Computed values

| Compound | Symmetry | System | Method | Remark | Surface energy σ [J/m^2] |
|---|---|---|---|---|---|
| (001) Co2Cu2Al surface | I4/mmm | slab thickness = 14.2 Å | HSE06 | doubtful: it includes the strain energy of another functional's geometry | 0.5 |
| (10-11) RuIr4 surface | R-3m | slab thickness = 7.0 Å | r²SCAN | - | 3.1 |
| (101) Co5CuGa4 surface | P4/mmm | slab thickness = 11.1 Å | r²SCAN | doubtful | 2.1 |
| (110) InAlP2 surface | I-42d | slab thickness = 4.0 Å | N12 | - | 0.6 |
| (10-11) Zr2N2Se surface | P63/mmc | slab thickness = 12.2 Å | LDA | doubtful: it includes the strain energy of another functional's geometry | 2.0 |
| (010) strontium metatantalate surface | C2/m | slab thickness = 7.7 Å | LDA | doubtful: it includes the strain energy of another functional's geometry | 1.1 |
| (100) LaAgO surface | P4/nmm | slab thickness = 8.0 Å | MACE-MPA-0 (machine-learned potential) | - | 0.7 |
| (110) Lu2Zr2O7 surface | C2/m | slab thickness = 5.4 Å | SevenNet-0 (machine-learned potential) | - | 1.1 |
| Cu2NiO3 | Pmmn | (100) surface, 5.9 Å film | HSE06 | not the ground state; doubtful: it includes the strain energy of another functional's geometry | 1.1 |
| (110) MgZrPd2 surface | Fm-3m | slab thickness = 4.6 Å | r²SCAN | - | 1.4 |
| (0001) Mg3YSc3 surface | P63/m | slab thickness = 7.8 Å | PBEsol | - | 1.1 |
| SrAgP | P63/mmc | (11-20) surface, 4.4 Å film | PBEsol | - | 0.9 |
| (100) Pb2SnS3 surface | Immm | slab thickness = 8.3 Å | r²SCAN | - | 0.2 |
| (11-20) Li2UN2 surface | P-3m1 | slab thickness = 8.6 Å | PET-OMat-S (machine-learned potential) | - | 1.1 |
| (010) YScTe3 surface | P21/m | slab thickness = 4.2 Å | HISS+SOC | doubtful: it includes the strain energy of another functional's geometry | 0.4 |
| BaBe2N2 | I4/mcm | (101) surface, 4.7 Å film | HSE06 | - | 0.8 |
| (10-10) Cd5ZnS2Se4 surface | P31m | slab thickness = 18.9 Å | PBEsol | - | 0.4 |
| (001) Mo2IrNiGe2 surface | P-4m2 | slab thickness = 18.9 Å | r²SCAN | - | 1.4 |
| CaNi2P4 | Fddd | (010) surface, 9.2 Å film | WC | doubtful: it includes the strain energy of another functional's geometry | 1.2 |
| (010) MgCd2Zn2S5 surface | Cm | slab thickness = 7.9 Å | r²SCAN | - | 0.5 |
| Cr2AlC | R-3m | (11-20) surface, 7.0 Å film | LDA | doubtful: it includes the strain energy of another functional's geometry | 3.3 |
| (110) Zr2Ni2GaSb surface | I-42d | slab thickness = 10.5 Å | r²SCAN | - | 2.0 |
| (110) Ta2Co2AlSb surface | I-42d | slab thickness = 6.1 Å | HSEsol+SOC | doubtful: it includes the strain energy of another functional's geometry | 2.8 |
| (100) BeZnSn2As4 surface | I-4 | slab thickness = 14.3 Å | HSE06 | - | 0.8 |